## amorphous In-Ga-Zn oxide (In:Ga:Zn = 4:2:3), In atom (bonded to 5 O; 2.71 Å from the defect) at interstitial H (charge -1; as a hydroxyl; nearest metals In at 2.6 Å, In at 2.7 Å, In at 3.0 Å, Zn at 3.0 Å and In at 3.2 Å)
r2SCAN results
remark: not checked against measurements; a learned potential made the glass; metals trap two of the electrons, and in HSE06 such forms are almost never as stable as charge +1; without the cell's charged background, about 0.2 eV higher per unit of positive charge; with the core hole its sign may differ
initial-state contribution to the In 1s binding energy shift from the average over In atoms in the defect-free film: 0.08 eV
initial-state In 1s core-level binding energy shift relative to the same atom in the defect-free structure: 0.17 eV

## one Si atom filling a single Sc vacancy 4.9 Å beneath the Al/Sc-terminated (111) facet of Al3Sc
RPBE on rescaled rev-vdW-DF2 geometries results
remark: the same calculation in rev-vdW-DF2 missed its lab check on pure metals
E_f(Si_Sc) with respect to solid Si and Sc: 2.96 eV